hydroxylated α-Al2O3(0001) surface with 15.3 bridging OH groups per nm², F atom (bonded to Ti; one of 2 alike) of intact adsorbed TiF4, adsorbed at an areal density of 0.73/nm² by r²SCAN on r²SCAN+rVV10 geometries => Bader charge of F (ground state) -0.62 e, Bader charge of F (with the core hole, counting its charge) 0.05 e, adsorbate's gain of Bader electrons with the core hole (which overstates the charge transfer) 0.22